## YLaSb₂B₂N₂ [P4mm, tetragonal]
PET-OMat-S (machine-learned potential) results
remark: without LO-TO splitting
ω_max(Γ): 1512 cm⁻¹

## Zr3Sc2Zn [P4/mmm]
r2SCAN results
remark: without LO-TO splitting
ω_max(Γ): 182 cm⁻¹